Computed values

PBEsol predicts that Si: silicon with 5 H added, structure ec16a3 has an E − E$_{start}$ of -1.01 eV.